{"compound": "amorphous In-Ga-O with In:Ga = 1:5", "system": "O atom (bonded to 3 Ga; 3.19 Å from the defect) at an O vacancy with two H 4.0 and 5.8 Å away (charge +2; as one H on metal and a hydroxyl; the missing O was bonded to 3 Ga; the metals nearest to the vacant site are Ga at 2.1 Å, Ga at 2.2 Å, Ga at 2.6 Å, Ga at 2.8 Å and Ga at 3.0 Å)", "method": "LAK on r2SCAN geometries", "remark": "such values missed their lab check; a learned potential made the glass; includes a lasting rearrangement of the glass", "NQCC C_Q for ¹⁷O [MHz]": 6.04}
{"compound": "amorphous mixed oxide of indium, gallium and zinc in the atomic proportions 3:2:1", "system": "O atom (bonded to 2 In and 2 Ga; 3.73 Å from the defect) at an O vacancy holding one H (charge +1; as H on metal; the missing O was bonded to 2 In, 1 Ga and 1 Zn; nearest metals In at 2.0 Å, In at 2.1 Å, Ga at 2.7 Å, Zn at 2.9 Å and Zn at 3.0 Å)", "method": "HSE06 on r2SCAN geometries", "remark": "such values missed their lab check; a learned potential made the glass", "NQCC C_Q for ¹⁷O [MHz]": 2.26}
{"compound": "amorphous mixed oxide of indium, gallium and zinc in the atomic proportions 2:3:1", "system": "O atom (bonded to 2 In, 1 Ga and 1 Zn; 3.00 Å from the defect) at interstitial H (charge -1; as a hydroxyl; nearest metals Zn at 2.3 Å, Zn at 2.4 Å, In at 2.6 Å, Ga at 2.6 Å and Ga at 2.7 Å)", "method": "HSE06 on r2SCAN geometries", "remark": "such values missed their lab check; a learned potential made the glass; metals trap two of the electrons, and in HSE06 such forms are almost never as stable as charge +1; includes a lasting rearrangement of the glass", "NQCC C_Q for ¹⁷O [MHz]": -2.24}
{"compound": "amorphous In-Ga-O with In:Ga = 1:2", "system": "O atom (bonded to 2 In and 1 Ga at 1.82 to 2.21 Å), quenched, defect-free, sample ID 8", "method": "DFT-r2SCAN", "remark": "such values missed their lab check; a learned potential made the glass", "NQCC C_Q for ¹⁷O [MHz]": 5.27, "quadrupolar asymmetry": 0.48}
{"compound": "amorphous mixed oxide of indium, gallium and zinc in the atomic proportions 10:1:1", "system": "O atom (bonded to 3 In and 1 Zn; 2.75 Å from the defect) at an O vacancy holding one H (charge +1; as H on metal; the missing O was bonded to 1 In, 1 Ga and 1 Zn; nearest metals Ga at 1.8 Å, Zn at 2.0 Å, In at 2.2 Å, In at 3.3 Å and In at 3.7 Å)", "method": "DFT-r2SCAN", "remark": "such values missed their lab check; a learned potential made the glass; the structure isn't a minimum in HSE06; the sign means little, as η is near 1", "NQCC C_Q for ¹⁷O [MHz]": 1.98, "quadrupolar asymmetry": 0.92}
{"compound": "a-InGaZnO4", "system": "O atom (bonded to 2 In, 1 Ga and 1 Zn; 3.52 Å from the defect) at an O vacancy holding one H (charge -1; as H on metal; the missing O was bonded to 1 Ga and 3 Zn; nearest metals Zn at 1.6 Å, Zn at 1.8 Å, Ga at 1.9 Å, Zn at 2.0 Å and In at 3.4 Å)", "method": "HSE06 on r2SCAN geometries", "remark": "such values missed their lab check; a learned potential made the glass; metals trap two of the electrons, and in HSE06 such forms are almost never as stable as charge +1", "NQCC C_Q for ¹⁷O [MHz]": 3.12}
{"compound": "amorphous In-Zn-O with In:Zn = 2:1", "system": "O atom (bonded to 3 In at 2.09 to 2.17 Å), quenched, defect-free, sample ID 3", "method": "HSE06 on r2SCAN geometries", "remark": "such values missed their lab check; a learned potential made the glass", "NQCC C_Q for ¹⁷O [MHz]": -4.74}
{"compound": "amorphous Ga-Zn oxide (Ga:Zn = 1:2)", "system": "O atom (bonded to 1 Ga and 3 Zn; 2.71 Å from the defect) at an O vacancy holding one H (charge -1; as H on metal; the missing O was bonded to 1 Ga and 3 Zn; nearest metals Zn at 1.8 Å, Zn at 1.9 Å, Zn at 1.9 Å, Ga at 2.3 Å and Zn at 3.2 Å)", "method": "HSE06 on r2SCAN geometries", "remark": "such values missed their lab check; a learned potential made the glass; metals trap two of the electrons, and in HSE06 such forms are almost never as stable as charge +1", "NQCC C_Q for ¹⁷O [MHz]": -2.54}
{"compound": "amorphous In-Ga oxide (In:Ga = 3:1)", "system": "O atom (bonded to 4 In at 2.13 to 2.24 Å), defect-free, quenched sample 7", "method": "HSE06 on r2SCAN geometries", "remark": "such values missed their lab check; a learned potential made the glass", "NQCC C_Q for ¹⁷O [MHz]": 2.89}
{"compound": "amorphous Ga-Zn-O with Ga:Zn = 1:1", "system": "O atom (bonded to 1 Ga and 2 Zn at 1.79 to 1.95 Å), quenched, defect-free, sample ID 7", "method": "DFT-r2SCAN", "remark": "such values missed their lab check; a learned potential made the glass; the sign means little, as η is near 1", "NQCC C_Q for ¹⁷O [MHz]": -4.25, "quadrupolar asymmetry": 0.90}
{"compound": "amorphous Ga-Zn-O with Ga:Zn = 2:1", "system": "O atom (bonded to 3 Ga; 3.20 Å from the defect) at interstitial H (charge -1; as H on metal; nearest metals Ga at 1.6 Å, Zn at 1.9 Å, Ga at 3.0 Å, Ga at 3.3 Å and Ga at 3.6 Å)", "method": "DFT-r2SCAN", "remark": "such values missed their lab check; a learned potential made the glass; usually not the lowest form at this charge; includes a lasting rearrangement of the glass", "NQCC C_Q for ¹⁷O [MHz]": 5.43, "quadrupolar asymmetry": 0.53}
{"compound": "amorphous mixed oxide of indium, gallium and zinc in the atomic proportions 1:4:1", "system": "O atom (bonded to 1 In, 1 Ga and 2 Zn; 3.90 Å from the defect) at an O vacancy (charge 0; the missing O was bonded to 1 In, 1 Ga and 1 Zn; nearest metals Ga at 1.5 Å, In at 1.8 Å, Zn at 2.5 Å, Ga at 3.3 Å and Ga at 3.5 Å)", "method": "HSE06 on r2SCAN geometries", "remark": "such values missed their lab check; a learned potential made the glass", "NQCC C_Q for ¹⁷O [MHz]": -2.68}
{"compound": "amorphous Ga-Zn-O with Ga:Zn = 5:1", "system": "O atom (neighbours Ga at 1.83 Å (which has 4 O), Ga at 1.91 Å (4 O), Zn at 2.00 Å (5 O); 2.59 Å from the defect) at an O vacancy (charge 0; the missing O was bonded to 3 Ga; nearest metals Ga at 1.5 Å, Ga at 1.8 Å, Ga at 2.4 Å, Zn at 3.2 Å and Ga at 3.5 Å)", "method": "DFT-r2SCAN", "remark": "such values missed their lab check; a learned potential made the glass", "NQCC C_Q for ¹⁷O [MHz]": 6.00, "quadrupolar asymmetry": 0.64}
{"compound": "amorphous mixed oxide of indium, gallium and zinc in the atomic proportions 4:1:1", "system": "O atom (bonded to 3 In and 1 Ga; 2.81 Å from the defect) at an O vacancy holding one H (charge -1; as H on metal; the missing O was bonded to 3 In; nearest metals In at 2.0 Å, In at 2.1 Å, In at 2.3 Å, In at 3.1 Å and In at 3.3 Å)", "method": "HSE06 on r2SCAN geometries", "remark": "such values missed their lab check; a learned potential made the glass; metals trap two of the electrons, and in HSE06 such forms are almost never as stable as charge +1; includes a lasting rearrangement of the glass; the sign means little, as η is near 1", "NQCC C_Q for ¹⁷O [MHz]": 2.34}
{"compound": "amorphous In-Ga-O with In:Ga = 1:1", "system": "O atom (bonded to 2 In and 1 Ga; 2.58 Å from the defect) at an O vacancy holding one H (charge -1; as H on metal; the missing O was bonded to 2 In and 1 Ga; nearest metals Ga at 1.5 Å, In at 1.8 Å, In at 2.3 Å, Ga at 3.0 Å and Ga at 3.3 Å)", "method": "HSE06 on r2SCAN geometries", "remark": "such values missed their lab check; a learned potential made the glass; it may ionize in a larger cell; metals trap two of the electrons, and in HSE06 such forms are almost never as stable as charge +1; the sign means little, as η is near 1", "NQCC C_Q for ¹⁷O [MHz]": -6.31}
{"compound": "a-Ga2O3", "system": "O atom (bonded to 3 Ga at 1.90 to 1.92 Å), quenched, defect-free, sample ID 5", "method": "DFT-r2SCAN", "remark": "such values missed their lab check; a learned potential made the glass", "NQCC C_Q for ¹⁷O [MHz]": 5.11, "quadrupolar asymmetry": 0.25}